With MACE-MPA-0 (machine-learned potential), we obtain for SrSn2As2 [R-3m] (+1.6% biaxial strain in the (0001) plane) an E_strained − E_unstrained of 2.982 meV atom⁻¹ and a direction-averaged in-plane stress σip (positive for tension) of 1.045 GPa.
With MACE-MPA-0 (machine-learned potential), we obtain for In4PAs2Sb [Amm2, #38] (ε_[010] = -1.6%, uniaxial) an E_strained − E_unstrained of 1.306 meV atom⁻¹ and an applied uniaxial stress (σ > 0 for tension) of -0.871 GPa.
Calculations on TaAl5 [R-3c, #167] (under uniaxial strain of +2.25% in the [0001] direction, other dimensions fixed) with DFT-PBEsol (remark: doubtful) yield an E_strained − E_unstrained of 6.620 meV atom⁻¹.
Calculations on In2BSb3 [P-3m1, #164] ((11-20) biaxial strain, ε = +2%) with DFT-r2SCAN (remark: doubtful) yield an E_strained − E_unstrained of 4.602 meV atom⁻¹.
Calculations on zinc-blende InP [F-43m] (-1% biaxial strain in the (001) plane) with rev-vdW-DF2 yield an E_strained − E_unstrained of 1.411 meV atom⁻¹ and a direction-averaged in-plane stress σip (positive for tension) of -0.862 GPa.
With PET-OMat-S (machine-learned potential), we obtain for CeRu2Si2 [I4/mmm, #139] (ε_[100] = -1%, uniaxial) an E_strained − E_unstrained of 0.814 meV atom⁻¹ and an applied uniaxial stress (σ > 0 for tension) of -1.571 GPa.
Calculations on Hf2SnSiO8 [P-1, #2] ((010) biaxial strain, ε = -1%) with PET-OMat-S+D3(BJ) (machine-learned potential) yield an E_strained − E_unstrained of 2.600 meV atom⁻¹ and a direction-averaged in-plane stress σip (positive for tension) of -3.784 GPa.
With DFT-PBEsol, we obtain for Cd2Sn4S3Se3 [P2/m] (+3% biaxial strain in the (100) plane) an E_strained − E_unstrained of 10.94 meV atom⁻¹ and a direction-averaged in-plane stress σip (positive for tension) of 2.448 GPa.
Calculations on HfZrNb2O8 [P-4m2, #115] ((001) biaxial strain, ε = -1.5%) with SevenNet-0 (machine-learned potential) yield an E_strained − E_unstrained of 6.484 meV atom⁻¹ and a direction-averaged in-plane stress σip (positive for tension) of -6.171 GPa.
Calculations on Ru4GeSi3 [R3] (-2.4% uniaxial strain along [0001]) with DFT-r2SCAN yield an E_strained − E_unstrained of 8.616 meV atom⁻¹ and an applied uniaxial stress (σ > 0 for tension) of -8.594 GPa.
Calculations on YScInN3 [P3m1, #156] (+3% (0001) biaxial strain, out-of-plane dimension fixed) with DFT-PBE yield an E_strained − E_unstrained of 29.37 meV atom⁻¹ and a direction-averaged in-plane stress σip (positive for tension) of 11.21 GPa.
Calculations on Co10B4CTe [I422, #97] ((001) biaxial strain, ε = -2%) with MACE-MPA-0 (machine-learned potential) yield an E_strained − E_unstrained of 8.503 meV atom⁻¹ and a direction-averaged in-plane stress σip (positive for tension) of -7.433 GPa.
With DFT-PBE, we obtain for SnSi3 [Pmma, #51] (under uniaxial strain of +4.5% in the [010] direction, other dimensions fixed) (remark: doubtful) an E_strained − E_unstrained of 16.09 meV atom⁻¹.
With DFT-PBE, we obtain for YSc2In2N5 [R-3m, #166] ((0001) biaxial strain, ε = -1.5%) an E_strained − E_unstrained of 7.522 meV atom⁻¹ and a direction-averaged in-plane stress σip (positive for tension) of -6.321 GPa.
Calculations on NiSi2 [Fm-3m] (+1% biaxial strain in the (110) plane) with MACE-MPA-0 (machine-learned potential) yield an E_strained − E_unstrained of 1.780 meV atom⁻¹ and a direction-averaged in-plane stress σip (positive for tension) of 2.071 GPa.
With GFN1-xTB (tight binding), we obtain for alpha-Ga2O3 ((0001) biaxial strain, ε = +1.2%) an E_strained − E_unstrained of 2.694 meV atom⁻¹ and a direction-averaged in-plane stress σip (positive for tension) of 3.407 GPa.
With rigid-ion Morse (force field), we obtain for BaCaTi2O6 [Fm-3m, #225] ((001) biaxial strain, ε = -1.2%) an E_strained − E_unstrained of 2.843 meV atom⁻¹ and a direction-averaged in-plane stress σip (positive for tension) of -3.183 GPa.
Calculations on rhombohedral graphite (C) [R-3m, #166] ((0001) biaxial strain, ε = +2%) with DFT (LDA) yield an E_strained − E_unstrained of 23.69 meV atom⁻¹ and a direction-averaged in-plane stress σip (positive for tension) of 24.56 GPa.
With DFT (LDA), we obtain for Mo2SSe2Te [P3m1, #156] ((0001) biaxial strain, ε = +1%) an E_strained − E_unstrained of 2.821 meV atom⁻¹ and a direction-averaged in-plane stress σip (positive for tension) of 2.214 GPa.
With DFT-PBEsol, we obtain for beta-HGaO2 (+2% (001) biaxial strain, out-of-plane dimension fixed) an E_strained − E_unstrained of 7.385 meV atom⁻¹ and a direction-averaged in-plane stress σip (positive for tension) of 7.144 GPa.
With DFT-PBEsol, we obtain for CdZnSn2O6 [R3] (+3% biaxial strain in the (10-10) plane, other dimensions held) an E_strained − E_unstrained of 18.90 meV atom⁻¹ and a direction-averaged in-plane stress σip (positive for tension) of 7.860 GPa.
With PET-OMat-S (machine-learned potential), we obtain for a 2D sheet of GaS (in-plane uniaxial ε = +0.8%, ⊥ shortest lattice translation) an E_strained − E_unstrained of 0.433 meV atom⁻¹ and a uniaxial stress (tension positive) of 0.595 N/m.
With DFT-PBEsol, we obtain for Zn2InAlO5 [P63/mmc, #194] ((0001) biaxial strain, ε = +2%) an E_strained − E_unstrained of 7.351 meV atom⁻¹ and a direction-averaged in-plane stress σip (positive for tension) of 5.023 GPa.
With WC, we obtain for a 2D sheet of Zr2SSe2Te (isotropic in-plane strain of +1%) an E_strained − E_unstrained of 1.611 meV atom⁻¹ and an avg. in-plane σ2D (tension > 0) of 0.733 N/m.
Calculations on orthorhombic tridymite (SiO2) [C2221] (+1.2% biaxial strain in the (001) plane) with DFT-PBE yield an E_strained − E_unstrained of 0.496 meV atom⁻¹ and a direction-averaged in-plane stress σip (positive for tension) of 0.773 GPa.
Calculations on Mn3Co2Ni7 [P2/m] (-1.6% biaxial strain in the (001) plane) with MACE-MPA-0 (machine-learned potential) yield an E_strained − E_unstrained of 6.906 meV atom⁻¹ and a direction-averaged in-plane stress σip (positive for tension) of -6.179 GPa.
With rev-vdW-DF2, we obtain for SnSb2Se2Te2 [R3m, #160] (ε_[1-100] = +3%, uniaxial) an E_strained − E_unstrained of 4.082 meV atom⁻¹ and an applied uniaxial stress (σ > 0 for tension) of 1.481 GPa.
With optB88-vdW, we obtain for InSb (ε_[001] = -2%, uniaxial) an E_strained − E_unstrained of 1.429 meV atom⁻¹ and an applied uniaxial stress (σ > 0 for tension) of -0.627 GPa.
With PET-OMat-S (machine-learned potential), we obtain for Mg2ZnO3 [P-3m1] (+2% biaxial strain in the (0001) plane) an E_strained − E_unstrained of 8.210 meV atom⁻¹ and a direction-averaged in-plane stress σip (positive for tension) of 6.507 GPa.
Calculations on In6Ga2Se5S3 [P3m1, #156] (ε_[1-100] = +3%, uniaxial) with PBE+D3(BJ) yield an E_strained − E_unstrained of 4.511 meV atom⁻¹ and an applied uniaxial stress (σ > 0 for tension) of 1.814 GPa.
Calculations on anatase-type ZrO2 (ε_[001] = -1.5%, uniaxial) with DFT-PBEsol yield an E_strained − E_unstrained of 1.385 meV atom⁻¹ and an applied uniaxial stress (σ > 0 for tension) of -1.921 GPa.
Calculations on cristobalite-like BPO4 (+2.25% (001) biaxial strain, out-of-plane dimension fixed) with MACE-MPA-0+D3(BJ) (machine-learned potential) yield an E_strained − E_unstrained of 3.156 meV atom⁻¹ and a direction-averaged in-plane stress σip (positive for tension) of 2.119 GPa.